Computed values

formula  space group  case  functional  remark  result
Fe<sub>2</sub>CoNi  No. 47  -  DFT (PBEsol)  -  magnetization M 1.8 μB/atom
rhombohedral KNbO<sub>3</sub>  -  -  PET-MAD-S 1.6 (machine-learned potential)  -  lowest optical phonon frequency at Γ (imaginary shown as negative) 186.8 cm^-1
TiSnS2Se2  -  sheet  DFT (PBE)  doubtful  work function φ 5.8 eV
Cd5SeTe4  R3m  -  bond-order (force field)  -  atomic volume 33 Å^3/atom
H2Mg2SiO5  Imm2  +2% biaxial strain in the (001) plane  r2SCAN meta-GGA  -  electron band mass 0.47 mₑ
Ir<sub>3</sub>Ni<sub>5</sub>Ge<sub>2</sub>Si<sub>6</sub>  No. 6  -1% (001) biaxial strain  DFT (PBE)  -  longest Ni bond length in the first coordination shell 3.009 Å; perpendicular strain ε<sub>⊥</sub> along the (001) normal 1.097 %
TaWTe<sub>4</sub>  -  ultrathin sheet  WC  -  electronic DOS in a window of about ±0.2 eV centered on the Fermi energy 0.668 states/eV per atom
MgCu<sub>3</sub>O<sub>4</sub>  No. 8  under 5 GPa  revPBE  -  atomic volume 12 Å^3/atom
Ge3SSeTe  Cm  -  DFT (PBE)  -  atomic volume 25 Å^3/atom
TaW<sub>2</sub>MoSe<sub>8</sub>  No. 156  -  GFN1-xTB (tight binding)  -  electronic DOS in a window of about ±0.4 eV centered on the Fermi energy 0.293 states/eV per atom
Nb4VN5  I4/mmm  -  MACE-MPA-0 (machine-learned potential)  -  heat of formation -0.9 eV per atom
ordered PbS<sub>0.25</sub>Se<sub>0.25</sub>Te<sub>0.5</sub>  No. 25  +0.8% (010) biaxial strain  mBJ+SOC  doubtful  electron band mass 0.09 mₑ